DFT results

With GGA-PBE, we obtain for a (100)-oriented PdNiSi2 surface in Pmn2_1, orthorhombic (6.8-Å-thick slab) (remark: doubtful: it includes the strain energy of another functional's geometry) a surface energy of 1.68 J/m².

With PET-OMat-S (machine-learned potential), we obtain for a (010)-oriented InGaAsP surface in Pmc2_1, orthorhombic (7.2-Å-thick slab) a surface energy of 0.48 J/m².

Calculations on a (001)-oriented rock-salt ScSb surface in Fm-3m, cubic (17.6-Å-thick slab) with PBE+rVV10L (remark: doubtful: it includes the strain energy of another functional's geometry) yield a surface energy of 0.71 J/m².

In the lab, Cu (Fm-3m) shows a mean surface energy of 1.6 J/m² (solid just below melting point, approximate). Calculations on a (001)-oriented Cu surface in Fm-3m, cubic (7.1-Å-thick slab) with GGA-PBEsol yield a surface energy of 1.79 J/m².

Calculations on a (11-20)-oriented CuPt-ordered In0.5Ga0.5As surface (6.3-Å-thick slab) with LDA yield a surface energy of 0.71 J/m².

Calculations on a (10-10)-oriented α-Ta2C surface in P-3m1, trigonal (8.0-Å-thick slab) with rev-vdW-DF2 (remark: doubtful: it includes the strain energy of another functional's geometry) yield a surface energy of 4.02 J/m².

Calculations on a (010)-oriented Nb2W3 surface in Fmmm, orthorhombic (9.0-Å-thick slab) with GGA-PBEsol yield a surface energy of 3.09 J/m².

With GGA-PBE, we obtain for a (010)-oriented ordered W0.6Mo0.4 surface in Fmmm, orthorhombic (4.5-Å-thick slab) a surface energy of 2.93 J/m².